DFT results

| Compound | Space group | System | Functional | Bulk modulus [GPa] |
|---|---|---|---|---|
| ZrTiCuIn | P4mm, tetragonal | - | MACE-MPA-0 (machine-learned potential) | 95 |
| Ir3Zn | P4/mmm, tetragonal | - | HSE06 | 280 |
| ScHfAg4 | P4/mmm, tetragonal | - | PBEsol | 121 |
| WNi2 | Immm, orthorhombic | - | HSE06 | 279 |
| Cs2BaMg2S4 | C2/m, monoclinic | - | PBEsol | 22 |
| ordered Sr2Zn0.5Cd0.5 | Cmmm, orthorhombic | - | PET-MAD-S 1.6 (machine-learned potential) | 18 |
| Ba2Ga | I4/mcm, tetragonal | - | PBEsol | 19 |
| Co2MnAl | P4/mmm, tetragonal | - | PBEsol | 212 |
| Ir2CoNi | C2/m | - | PBEsol | 296 |
| Zr4IrCu | Cmmm | - | HSE06 | 139 |
| MnCo7 | Fm-3m, cubic | - | MEAM (force field) | 193 |
| YAgSeS | P3m1, trigonal | superlattice period 1 + 1 | PBEsol | 67 |